At the WC level, niobium substituting for molybdenum in La2MoO6 (No. 14) (1 in every 4 substituted) (remark: doubtful: it includes the strain energy of another functional's geometry) shows a substitution energy of -0.3 eV.